Computed values

HfTi2W2N5 (R3m)
functional: PBEsol+DMFT
max. long-lived d moment (PM state): 0.107 μ_B
largest instantaneous d-shell magnetic moment: 1.426 μ_B
mass enhancement m*/m: 1.087

Cr$_{4}$ZrSe$_{8}$ (P-3m1, No. 164), under biaxial strain of +2.25% in the (0001) plane
functional: GGA-PBEsol
magnetization M: 0.83 Bohr magnetons per atom

NiZnC4N4 (P42/mcm), at 9 GPa
functional: PBEsol+DMFT
max. long-lived d moment (PM state): 0.000 μ_B
largest instantaneous d-shell magnetic moment: 0.917 μ_B

C7H6P2 (P21)
functional: GLLB-SC
remark: doubtful
direction-averaged hole mass m$_{h}$ (harmonic mean): 3.992 mₑ

Cs$_{2}$Rb$_{2}$HgSb$_{2}$ (R-3m, No. 166), under biaxial strain of +2% in the (0001) plane
functional: HSE
unit-cell parameter a: 6.531 Å
length of lattice vector c: 31.42 Å
crystallographic density D$_{x}$: 3.781 g/cm^3
average nearest-neighbour interatomic distance: 3.363 Å
min. Sb–1NN distance: 2.671 Å
first-shell Sb bond distance (max.): 2.671 Å

RbKNaAgF$_{6}$ (F-43m, No. 216)
functional: LDA
DOS within ~0.2 eV of E$_{F}$: 0.872 states/eV per atom

manganese selenate (Cmcm, No. 63)
functional: r²SCAN
magnetization M: 0.83 Bohr magnetons per atom

AsSeBr (P3m1)
functional: OFR2
average electron effective mass: 0.42 mₑ